1. clean AlN(10-10) surface with an adsorbed Mn_3 cluster, lowest flat-lying form: r2SCAN+rVV10 (remark: the flat form isn't level) minimum Mn–Mn distance within the cluster 2.64 Å, d$_{min}$ to surface N 2.13 Å, Bader charge transfer from the cluster to the support (positive when the cluster loses electrons) 0.90 e, cluster net spin magnetic moment from Hirshfeld analysis 4.5 μB, cluster–support adhesion energy, E$_{adh}$ (gas-phase cluster fixed in the adsorbed geometry as reference, positive for binding) 6.09 eV
2. a 6-atom Mn cluster on Cu(111), lowest flat-lying form: r2SCAN+rVV10 minimum Mn–Mn distance within the cluster 2.68 Å, d$_{min}$ to surface Cu 2.41 Å, Bader charge transfer from the cluster to the support (positive when the cluster loses electrons) 2.04 e, cluster net spin magnetic moment from Hirshfeld analysis 0.2 μB, cluster–support adhesion energy, E$_{adh}$ (gas-phase cluster fixed in the adsorbed geometry as reference, positive for binding) 11.62 eV
3. Mn_6 cluster on the clean Ti-terminated TiN(111) surface, lowest heaped or upright form: PBEsol (remark: the slab's magnetism may be an artefact) minimum Mn–Mn distance within the cluster 2.20 Å, d$_{min}$ to surface Ti 2.55 Å, Bader charge transfer from the cluster to the support (positive when the cluster loses electrons) -2.11 e, cluster net spin magnetic moment from Hirshfeld analysis 2.2 μB, cluster–support adhesion energy, E$_{adh}$ (gas-phase cluster fixed in the adsorbed geometry as reference, positive for binding) 12.57 eV
4. 6-atom Mn nucleus on a Ru(0001) substrate, lowest flat-lying form: r2SCAN+rVV10 (remark: the program warned about an electronic state) minimum Mn–Mn distance within the cluster 2.79 Å, d$_{min}$ to surface Ru 2.50 Å, Bader charge transfer from the cluster to the support (positive when the cluster loses electrons) 2.41 e, cluster net spin magnetic moment from Hirshfeld analysis 8.7 μB, cluster–support adhesion energy, E$_{adh}$ (gas-phase cluster fixed in the adsorbed geometry as reference, positive for binding) 16.61 eV
5. cluster of 2 Mn atoms on a WS$_{2}$ monolayer, lowest heaped or upright form: r2SCAN+rVV10 (remark: the heaped form may be barely stable, or a saddle; its magnetic state differs between methods) minimum Mn–Mn distance within the cluster 2.64 Å, d$_{min}$ to surface S 2.40 Å, Bader charge transfer from the cluster to the support (positive when the cluster loses electrons) 0.63 e, cluster net spin magnetic moment from Hirshfeld analysis 9.6 μB, cluster–support adhesion energy, E$_{adh}$ (gas-phase cluster fixed in the adsorbed geometry as reference, positive for binding) 0.95 eV
6. Mn_6 on clean distorted-cubic TaN(100), lowest heaped or upright form: PBEsol (remark: a soft, vacancy-free slab, unlike the real crystal) minimum Mn–Mn distance within the cluster 2.27 Å, d$_{min}$ to surface N 1.86 Å, Bader charge transfer from the cluster to the support (positive when the cluster loses electrons) 0.81 e, cluster net spin magnetic moment from Hirshfeld analysis 4.5 μB, cluster–support adhesion energy, E$_{adh}$ (gas-phase cluster fixed in the adsorbed geometry as reference, positive for binding) 11.06 eV
7. 4-atom Mn nucleus on a W(110) substrate, lowest heaped or upright form: r2SCAN+rVV10 (remark: its magnetic state differs between methods) minimum Mn–Mn distance within the cluster 2.65 Å, d$_{min}$ to surface W 2.60 Å, Bader charge transfer from the cluster to the support (positive when the cluster loses electrons) 0.68 e, cluster net spin magnetic moment from Hirshfeld analysis 7.9 μB, cluster–support adhesion energy, E$_{adh}$ (gas-phase cluster fixed in the adsorbed geometry as reference, positive for binding) 8.96 eV
8. Mn_5 cluster on α-cristobalite SiO$_{2}$(101) with 4.9 single silanols per nm², lowest flat-lying form: r2SCAN+rVV10 (remark: the program warned about an electronic state; the flat form isn't level) minimum Mn–Mn distance within the cluster 2.57 Å, d$_{min}$ to surface O 2.18 Å, Bader charge transfer from the cluster to the support (positive when the cluster loses electrons) 0.34 e, cluster net spin magnetic moment from Hirshfeld analysis 12.8 μB, cluster–support adhesion energy, E$_{adh}$ (gas-phase cluster fixed in the adsorbed geometry as reference, positive for binding) 1.27 eV
9. Mn 6-mer on monolayer hexagonal BN, lowest flat-lying form: r2SCAN+rVV10 minimum Mn–Mn distance within the cluster 2.63 Å, d$_{min}$ to surface N 3.08 Å, Bader charge transfer from the cluster to the support (positive when the cluster loses electrons) 0.19 e, cluster net spin magnetic moment from Hirshfeld analysis 0.0 μB, cluster–support adhesion energy, E$_{adh}$ (gas-phase cluster fixed in the adsorbed geometry as reference, positive for binding) 0.89 eV
10. a 6-atom Mn cluster on bare GaN(10-10), lowest heaped or upright form: r2SCAN+rVV10 minimum Mn–Mn distance within the cluster 2.65 Å, d$_{min}$ to surface N 2.03 Å, Bader charge transfer from the cluster to the support (positive when the cluster loses electrons) 2.98 e, cluster net spin magnetic moment from Hirshfeld analysis 9.6 μB, cluster–support adhesion energy, E$_{adh}$ (gas-phase cluster fixed in the adsorbed geometry as reference, positive for binding) 10.74 eV
11. cluster of 4 Mn atoms on a MoS$_{2}$ monolayer, lowest heaped or upright form: r2SCAN+rVV10 (remark: its magnetic state differs between methods) minimum Mn–Mn distance within the cluster 2.61 Å, d$_{min}$ to surface S 2.27 Å, Bader charge transfer from the cluster to the support (positive when the cluster loses electrons) 1.89 e, cluster net spin magnetic moment from Hirshfeld analysis 0.9 μB, cluster–support adhesion energy, E$_{adh}$ (gas-phase cluster fixed in the adsorbed geometry as reference, positive for binding) 2.90 eV